Computed values

When ordered MgH2Mo0.5W0.5O5 [P1, No. 1] is calculated with PBE, the energy of mixing from MgH2MoO5 and MgH2WO5 in the P-1 structure is 0.067 meV/atom.